First-principles data

Crystal	Symmetry	System	Method	Remark	Result	measured
orthorhombic MgCd3Te4	Pmm2	shear strain of +1.2% between the [001] and [010] directions	PET-OMat-S (machine-learned potential)	-	minimum optical phonon frequency ω_min at the Γ point (imaginary modes negative) 32.26 cm⁻¹	-
orthorhombic SnCdSeTe	Pmc21	in the SnGeSeTe lattice	r2SCAN+rVV10	-	minimum optical phonon frequency ω_min at the Γ point (imaginary modes negative) 16.86 cm⁻¹	-
cubic Cs3SO4Br	P-43m	-	PBEsol	-	minimum optical phonon frequency ω_min at the Γ point (imaginary modes negative) -45.43 cm⁻¹; mean high-frequency relative permittivity 2.403; directionally averaged long-wavelength refractive index 1.550; optical anisotropy Δn (n_e − n_o) 0.000	-
trigonal Sn2GeSi	P3m1	-	PBEsol	-	minimum optical phonon frequency ω_min at the Γ point (imaginary modes negative) 29.20 cm⁻¹	-
cubic Ca3GaO	Pm-3m	+0.8% biaxial strain parallel to (001)	HSE06	doubtful	minimum optical phonon frequency ω_min at the Γ point (imaginary modes negative) 107.4 cm⁻¹	-
monoclinic BaSrBi2O2Te3	Cm	in the BaSrBi2O2Se3 lattice	MACE-MPA-0 (machine-learned potential)	-	minimum optical phonon frequency ω_min at the Γ point (imaginary modes negative) 37.34 cm⁻¹	-
SrMgIn4Pd2	Immm	-	HISS	-	minimum optical phonon frequency ω_min at the Γ point (imaginary modes negative) 64.32 cm⁻¹	-
BeO	P42/mnm	at 5 GPa	r²SCAN	-	minimum optical phonon frequency ω_min at the Γ point (imaginary modes negative) 180.2 cm⁻¹; average κ_L at 300 K 226.0 W/m·K; lattice contribution to the thermal conductivity normal to the c axis at 300 K 177.6 W/m·K; lattice thermal conductivity parallel to c (300 K) 322.9 W/m·K; isotropic average of the lattice thermal conductivity tensor at 300 K in the absence of isotopic disorder 228.3 W/m·K	BeO (P63mc) at ambient pressure: thermal conductivity 250 W/(m K) (substrate), thermal conductivity 210 W/(m K) (300 K); BeO (bromellite, P63mc) at ambient pressure: thermal conductivity 370 W/(m K) (in the basal plane)
GaPTe2Se2	P1	-	PBEsol	-	minimum optical phonon frequency ω_min at the Γ point (imaginary modes negative) 48.84 cm⁻¹	-
monoclinic MoO2I2	C2/c	-	r2SCAN+rVV10	-	minimum optical phonon frequency ω_min at the Γ point (imaginary modes negative) 40.16 cm⁻¹	-
trigonal PdAuNiSn2	P3m1	-0.5% biaxial strain parallel to (10-10)	HSE06	-	minimum optical phonon frequency ω_min at the Γ point (imaginary modes negative) 60.41 cm⁻¹	-
tetragonal LaCo5Al2	I4/mmm	-	r²SCAN	-	minimum optical phonon frequency ω_min at the Γ point (imaginary modes negative) 80.73 cm⁻¹	-
tetragonal Cs2MgPbSe4	I-42m	-	LDA+SOC	-	minimum optical phonon frequency ω_min at the Γ point (imaginary modes negative) 51.92 cm⁻¹	-
cubic VPtAl	F-43m	-	PBEsol	-	minimum optical phonon frequency ω_min at the Γ point (imaginary modes negative) 233.7 cm⁻¹	-
SnGe7Si4	P3m1	-	r²SCAN	-	minimum optical phonon frequency ω_min at the Γ point (imaginary modes negative) 42.93 cm⁻¹	-
orthorhombic TiNbAl4	Amm2	-	SevenNet-l3i5 (machine-learned potential)	-	minimum optical phonon frequency ω_min at the Γ point (imaginary modes negative) 158.6 cm⁻¹	-